When LiHAt (space group #12) is calculated with r2SCAN with spin–orbit coupling, the valence spin splitting is 0.00 meV, the valence spin splitting coefficient α is 0.00 eV Å, the conduction spin splitting is 0.00 meV and the conduction spin splitting coefficient α is 0.00 eV Å. We ran r2SCAN with spin–orbit coupling on Cs2CdThO4 (space group #10) and found that its valence spin splitting is 0.00 meV, its valence spin splitting coefficient α is 0.00 eV Å, its conduction spin splitting is 0.00 meV and its conduction spin splitting coefficient α is 0.00 eV Å. When La2W3O12 (space group #15) is calculated with r2SCAN with spin–orbit coupling, the valence spin splitting is 0.00 meV, the valence spin splitting coefficient α is 0.00 eV Å, the conduction spin splitting is 0.00 meV and the conduction spin splitting coefficient α is 0.00 eV Å. When C8H10N4O2 (space group #2) is calculated with r2SCAN with spin–orbit coupling, the valence spin splitting is 0.00 meV, the valence spin splitting coefficient α is 0.00 eV Å, the conduction spin splitting is 0.00 meV and the conduction spin splitting coefficient α is 0.00 eV Å. We ran r2SCAN with spin–orbit coupling on C16H14O4S2 (space group #2) and found that its valence spin splitting is 0.00 meV, its valence spin splitting coefficient α is 0.00 eV Å, its conduction spin splitting is 0.00 meV and its conduction spin splitting coefficient α is 0.00 eV Å. When ordered CsGaTe0.5S1.5 (space group #8) is calculated with r2SCAN with spin–orbit coupling, the valence spin splitting is 0.00 meV and the conduction spin splitting is 20 meV. When BaGa2(P2O7)2 (space group #2) is calculated with r2SCAN with spin–orbit coupling, the valence spin splitting is 0.00 meV, the valence spin splitting coefficient α is 0.00 eV Å, the conduction spin splitting is 0.00 meV and the conduction spin splitting coefficient α is 0.00 eV Å. When ThCl4 (space group #141) is calculated with r2SCAN with spin–orbit coupling, the valence spin splitting is 0.00 meV, the valence spin splitting coefficient α is 0.00 eV Å, the conduction spin splitting is 0.00 meV and the conduction spin splitting coefficient α is 0.00 eV Å. We ran r2SCAN with spin–orbit coupling on Cu2ZrTeSe2 (space group #12) and found that its valence spin splitting is 0.00 meV, its valence spin splitting coefficient α is 0.00 eV Å, its conduction spin splitting is 0.00 meV and its conduction spin splitting coefficient α is 0.00 eV Å. When C4H3Cl2NS (space group #14) is calculated with r2SCAN with spin–orbit coupling, the valence spin splitting is 0.00 meV, the valence spin splitting coefficient α is 0.00 eV Å, the conduction spin splitting is 0.00 meV and the conduction spin splitting coefficient α is 0.00 eV Å. When C16H26NiO2S4 (space group #2) is calculated with r2SCAN with spin–orbit coupling, the valence spin splitting is 0.00 meV, the valence spin splitting coefficient α is 0.00 eV Å, the conduction spin splitting is 0.00 meV and the conduction spin splitting coefficient α is 0.00 eV Å. When SrPb2O2Br2 (space group #12) is calculated with r2SCAN with spin–orbit coupling, the valence spin splitting is 0.00 meV, the valence spin splitting coefficient α is 0.00 eV Å, the conduction spin splitting is 0.00 meV and the conduction spin splitting coefficient α is 0.00 eV Å. We ran r2SCAN with spin–orbit coupling on In2HfI2Br4 (space group #12) and found that its valence spin splitting is 0.00 meV, its valence spin splitting coefficient α is 0.00 eV Å, its conduction split off energy is 0.24 eV, its conduction spin splitting is 0.00 meV and its conduction spin splitting coefficient α is 0.00 eV Å. When Tl2CdSiSe4 (space group I-42m) is calculated with r2SCAN with spin–orbit coupling, the valence spin splitting is 0.00 meV, the conduction spin splitting is 0.00 meV and the conduction spin splitting coefficient α is 0.10 eV Å. When Pb3P6O6N8 (space group #147) is calculated with r2SCAN with spin–orbit coupling, the valence spin splitting is 0.00 meV, the valence spin splitting coefficient α is 0.00 eV Å, the conduction spin splitting is 0.00 meV and the conduction spin splitting coefficient α is 0.00 eV Å. When Cd5(PO4)3Cl (space group P63/m) is calculated with r2SCAN with spin–orbit coupling, the valence spin splitting is 0.00 meV, the valence spin splitting coefficient α is 0.00 eV Å, the conduction spin splitting is 0.00 meV and the conduction spin splitting coefficient α is 0.00 eV Å. When CdAl2GeO6 (space group #15) is calculated with r2SCAN with spin–orbit coupling, the valence spin splitting is 0.00 meV, the valence spin splitting coefficient α is 0.00 eV Å, the conduction spin splitting is 0.00 meV and the conduction spin splitting coefficient α is 0.00 eV Å. We ran r2SCAN with spin–orbit coupling on Cs2PbCl6 (space group #225) and found that its valence spin splitting is 0.00 meV, its valence spin splitting coefficient α is 0.00 eV Å, its conduction spin splitting is 0.00 meV and its conduction spin splitting coefficient α is 0.00 eV Å. We ran r2SCAN with spin–orbit coupling on BaGe7P12 (space group R-3) and found that its valence spin splitting is 0.00 meV, its valence spin splitting coefficient α is 0.00 eV Å, its conduction spin splitting is 0.00 meV and its conduction spin splitting coefficient α is 0.00 eV Å. When RaMgS2 (space group Pmmn) is calculated with r2SCAN with spin–orbit coupling, the valence spin splitting is 0.00 meV, the valence spin splitting coefficient α is 0.00 eV Å, the conduction spin splitting is 0.00 meV and the conduction spin splitting coefficient α is 0.00 eV Å. We ran r2SCAN with spin–orbit coupling on Rb2AgNp3O12 (space group #166) and found that its valence spin splitting is 0.00 meV, its valence spin splitting coefficient α is 0.00 eV Å, its conduction spin splitting is 0.00 meV and its conduction spin splitting coefficient α is 0.00 eV Å. When KC6OF5·2H2O (space group #15) is calculated with r2SCAN with spin–orbit coupling, the valence spin splitting is 0.00 meV, the valence spin splitting coefficient α is 0.00 eV Å, the conduction spin splitting is 0.00 meV and the conduction spin splitting coefficient α is 0.00 eV Å. We ran r2SCAN with spin–orbit coupling on HgInSeCl (space group #156) and found that its valence spin splitting is 8 meV, its conduction spin splitting is 8 meV and its conduction spin splitting coefficient α is 0.38 eV Å. We ran r2SCAN with spin–orbit coupling on K2SnCl4·H2O (space group Pnma) and found that its valence spin splitting is 0.00 meV, its valence spin splitting coefficient α is 0.00 eV Å, its conduction spin splitting is 0.00 meV and its conduction spin splitting coefficient α is 0.00 eV Å.